First-principles data

The reaction H(g) + CH3* → CH4(g) (abstraction by a radical) at a surface C atom on (110) surface of diamond covered with hydrogen except at the reaction site (H adsorbed on a neighbouring C atom, 1.07 nm² slab cell) was studied in transition-state theory on r2SCAN+rVV10 (remark: this method missed its lab check on barriers), where its log₁₀ of the rate of crossing the barrier from the gas, per free site, in s⁻¹, at p = 1 Torr and T = 700 °C equals 1.4, its log₁₀ of the rate of crossing the barrier from the gas, per free site, in s⁻¹, at p = 1 Torr and T = 900 °C equals 2.1 and its log₁₀ of the rate of crossing the barrier from the gas, per free site, in s⁻¹, at p = 1 Torr and T = 1100 °C equals 2.6. The reaction CoCp(CO)2 → Co(C5H5)(CO)* + CO (neutral ligand's displacement) on β-phase Si3N4(0001) with surface group densities of 6.0 nm⁻² (NH2) and 6.0 nm⁻² (NH) (in-plane supercell area 1.50 nm²) was studied in transition-state theory on HSE06-D3(BJ)//r2SCAN+rVV10 (remark: not checked against measurements; a spin crossing wasn't calculated; its electronic state is in doubt), where its log₁₀ of the rate of crossing the barrier from the gas, per free site, in s⁻¹, at p = 1 Torr and T = 100 °C equals -9.4, its log₁₀ of the rate of crossing the barrier from the gas, per free site, in s⁻¹, at p = 1 Torr and T = 200 °C equals -7.3, its log₁₀ of the rate of crossing the barrier from the gas, per free site, in s⁻¹, at p = 1 Torr and T = 300 °C equals -5.9, its log₁₀ of the rate of crossing the barrier from the gas, per free site, in s⁻¹, at p = 1 Torr and T = 400 °C equals -4.9, its log₁₀ of the first-order rate constant for reaction from the adsorbed state, in s⁻¹, at 100 °C equals -4.1 and its log₁₀ of the first-order rate constant for reaction from the adsorbed state, in s⁻¹, at 200 °C equals -0.5. The etch step (*O)SiF3 + F(g) → *O• + SiF4(g) (F• breaking the last Si-O back bond, from the Si side; once the site has reacted with 2 HF) on α-cristobalite SiO2(101), θ(F) = 4.9 nm⁻² (1.63 nm² slab cell) was studied in transition-state theory on r2SCAN+rVV10 (remark: this method missed its lab check on barriers; a barrierless path may exist; semilocal DFT tends to lower or remove radicals' barriers), where its log10 of the rate per vacant site in s⁻¹ for barrier crossing from the gas phase, 1 Torr and 25 °C equals 3.4, its log10 of the rate per vacant site in s⁻¹ for barrier crossing from the gas phase, 1 Torr and 250 °C equals 3.7, its log10 of the rate per vacant site in s⁻¹ for barrier crossing from the gas phase, 1 Torr and 600 °C equals 3.9, its log10 of the first-order rate constant in s⁻¹ for reaction of the adsorbed reactant at 25 °C equals 8.1 and its log10 of the first-order rate constant in s⁻¹ for reaction of the adsorbed reactant at 250 °C equals 10.0. Within transition-state theory on HSE06-D3(BJ)//r2SCAN+rVV10, the etch step (*Si)3CH + CH3(g) → (*Si)3C• + CH4(g) (CH3• taking H) on 4H-SiC(000-1) surface with each topmost C atom terminated by one H atom (A_cell = 0.98 nm²) (remark: this method missed its lab check on barriers; on the hexagonally stacked one of this polytype's two terraces; semilocal DFT tends to lower or remove radicals' barriers) is found to have a base-10 logarithm of the reaction rate in s⁻¹ per unoccupied site, starting from the gaseous reactant at 1 Torr and 25 °C of 1.5, a base-10 logarithm of the reaction rate in s⁻¹ per unoccupied site, starting from the gaseous reactant at 1 Torr and 250 °C of 2.5, a base-10 logarithm of the reaction rate in s⁻¹ per unoccupied site, starting from the gaseous reactant at 1 Torr and 600 °C of 3.3, a base-10 logarithm of the first-order rate constant in s⁻¹ for reaction of the adsorbed reactant at 25 °C of 6.6 and a base-10 logarithm of the first-order rate constant in s⁻¹ for reaction of the adsorbed reactant at 250 °C of 8.3.